[PBEsol ΔSCF on r2SCAN+rVV10 geometries] clean GaN(10-10) surface, surface Ga atom (bonded to 3 N, and to C of the adsorbate; 0.1 Å above the adsorbate-free surface's top heavy atom) beside intact adsorbed Pt(MeCp)Me3, coverage = 1.01/nm2 (remark: its lab check passed, but had no case like this; partly dissociated, with a bond stretched by over 18%; at best metastable, as a reacted form is lower): E_B(Ga 2p3/2) − E_B(substrate Ga 2p3/2) = -0.18 eV
[PBEsol ΔSCF on r2SCAN+rVV10 geometries] clean β-Ga2O3(010) surface, surface Ga atom (bonded to 3 O, and to F of the adsorbate; 0.1 Å above the adsorbate-free surface's top heavy atom) beside reacted MoF6 (split into F4Mo (on Ga and O) and 2 × F (on Ga)), coverage = 0.73/nm2 (remark: its lab check passed, but had no case like this; the surface is metastable, as it has a lower form; other products may be lower): E_B(Ga 2p3/2) − E_B(substrate Ga 2p3/2) = -0.46 eV